Computed values

## Sr3Ag2Zn9 (Immm)
DFT (r2SCAN) results
electronic DOS at the Fermi energy: 0.38 per eV per atom

## HfTe (I41md)
DFT (r2SCAN) results
electronic DOS at the Fermi energy: 0.050 per eV per atom

## ScTa3C4 (Cmmm)
DFT (r2SCAN) results
electronic DOS at the Fermi energy: 0.26 per eV per atom

## SrMg5Ir2 (Immm)
DFT (r2SCAN) results
electronic DOS at the Fermi energy: 0.35 per eV per atom